DFT results

HSE06@PBE predicts that Li₅AgCl₆ in C2/m has a calculated smallest valence-to-conduction band gap at the same k-point of 5.367 eV.

PBE0@PBE gives BaCaYPO6 in F-43m a calculated smallest valence-to-conduction band gap at the same k-point of 7.125 eV.

HSE predicts that ordered Sc₀.₅Ga₀.₅N in P3m1 has a calculated smallest valence-to-conduction band gap at the same k-point of 3.736 eV.

GFN1-xTB (tight binding) predicts that 3R-MoSSe in R3m (remark: doubtful: it relaxed to a cell whose proportions differ from the given one's by over 8%) has a calculated smallest valence-to-conduction band gap at the same k-point of 1.303 eV.